DFT results

[RPBE on r2SCAN+rVV10 geometries] a shorted capacitor of polar (Pca21) ZrO2 (111) between Ru(0001) electrodes, 6 cation planes thick, hcp Ru strained to fit the film, abrupt single-domain model, polarization counted from cubic fluorite, with 1/2 H added for each outermost cation at its top interface, polarized away from the top interface (remark: not checked against measurements; includes any change in the interface's reconstruction): energy change from the stoichiometric interface (relative to H2 at 0 K, uncorrected) = -0.08 eV per H added